Formula, Space group, Method, Remark, Result
R3̄m KBiS₂(112̄0) deposited on P6₃mc CdBr₂(0001) [4H polytype], -, r²SCAN+rVV10 with HSE06 band edges, this method missed its lab check, E_c(KBiS₂) - E_c(CdBr₂) 0.20 eV
Ba5Sb2O2, P4/mmm, HSE06 with spin–orbit coupling, -, intrinsic carrier concentration n_i at T = 300 K 7.5e+12 cm⁻³